DFT results

compound & symmetry & case & method & remark & result \\
\hline
Hf$_{2}$TiSiC$_{4}$ & P3m1 & - & HSE06 hybrid DFT & - & calculated E$_{g}$^dir 1.811 eV; harmonic mean of the directional hole effective masses 4.782 m0 \\
CaReF$_{6}$ & R$\bar{3}$ & - & r2SCAN meta-GGA & - & lowest zone-center optical phonon frequency (negative if imaginary) 77.13 cm⁻¹ \\
CsRbK2MgAs2 & R3m & - & r2SCAN meta-GGA & - & lowest zone-center optical phonon frequency (negative if imaginary) 30.11 cm⁻¹ \\
Ca3Pb6BiSb2 & C2/m & on the lattice of Ca3In6BiSb2 & DFT (PBEsol) & - & ⟨d$_{NN}$⟩ 3.188 Å; average distance from the Pb site to its 12 nearest neighbors 3.341 Å \\
BeAl$_{2}$SiN$_{4}$ & I$\bar{4}$2m & - & SevenNet-0 (machine-learned potential) & - & lowest zone-center optical phonon frequency (negative if imaginary) 344.8 cm⁻¹ \\
Ba$_{3}$Ca$_{5}$Cd$_{2}$ & P1 & - & DFT (PBEsol) & - & E$_{f}$ -0.11 eV atom⁻¹ \\
LiMgBi & P6$_{3}$mc & - & DFT (PBEsol) & without LO-TO splitting & highest optical phonon frequency at Γ 254 cm⁻¹ \\
full-Heusler TiPd$_{2}$Sn & - & - & HSE06 hybrid DFT & - & volume per atom 16.4 Å³/atom \\